tetragonal VAu7 [I4/mmm, no. 139] | SevenNet-l3i5 (machine-learned potential) | cell volume per atom 17.7 Å^3/atom
tetragonal Fe3MnNi12 [P4/mmm, no. 123] | PBEsol | K0 221 GPa
monoclinic FeMnS3 [P21/m, no. 11] | PBEsol | net magnetic moment μ 0.68 μB/atom
orthorhombic In2AlPAs2 [Imm2, no. 44] | r2SCAN | cell volume per atom 25.5 Å^3/atom
L12 Pt3In [Pm-3m], +1.6% uniaxial strain along [110], other dimensions held | r2SCAN | density of states within about 0.2 eV of the Fermi energy 0.736 states/eV per atom | mean carrier speed at the Fermi energy 4.105 10⁵ m/s | strain energy per atom 3.946 meV/atom | σ (uniaxial, tension positive) 4.669 GPa
tetragonal Nb8Ru [I4/mmm, no. 139] | PET-MAD-S 1.6 (machine-learned potential) | K0 129 GPa
CsOsF6 [R-3m] | evGW@r2SCAN | theoretical energy gap 6.97 eV
trigonal MgHg3Se3Te [P3m1, no. 156], (11-20) in-plane biaxial strain of +3% | r2SCAN | cell parameter a 4.479 Å | lattice constant c 14.80 Å | mass density 6.603 g/cm3 | average distance from each atom to its closest neighbor 2.694 Å | shortest center-to-vertex distance in the Te coordination polyhedron 2.811 Å | maximum first-shell Te–neighbour separation r_max 2.880 Å